Computed values

Q: What does DD-PBE0 on HSE06 geometries give for Cu in an interstitial position complexed with a Sn substitutional on Hf (Cuᵢ–Sn_Hf) in m-HfO₂ (charge 0, spin 1/2, about C1 symmetry, nucleus: Hf with 7 O at 2.02 to 2.26 Å, 3.91 Å from the atom with the most spin) (remark: hardly checked against measurements for such a metal; this charge is never the stable one; the isotropic part lacks core polarization)?
A: The isotropic hyperfine coupling constant of ¹⁷⁷Hf is 7.72 MHz and the ¹⁷⁷Hf dipolar HFC A_dip (A∥ = A_iso + 2A_dip) is 0.89 MHz.